Calculated properties

r2SCAN meta-GGA predicts that C1 Ge1 Sn2 (P-4m2, #115) (remark: doubtful: it includes the strain energy of another functional's geometry) has a mixing enthalpy with respect to F-43m SnGe and F-43m SnC of 255.0 meV per atom. r2SCAN meta-GGA predicts that C1 Ge3 Sn4 (P-43m, #215) (remark: doubtful: it includes the strain energy of another functional's geometry) has a mixing enthalpy with respect to F-43m SnGe and F-43m SnC of 158.5 meV per atom.